First-principles data

orthorhombic Al2B2N2AsP in Pmm2 / LDA (remark: doubtful: it includes the strain energy of another functional's geometry) / energy of mixing from AlBNAs and AlBNP in the P-6m2 structure: -4.601 meV/atom
hexagonal Al4B4N4AsP3 in P-6m2 / HSE06 (remark: doubtful: it includes the strain energy of another functional's geometry) / energy of mixing from AlBNAs and AlBNP in the P-6m2 structure: -3.030 meV/atom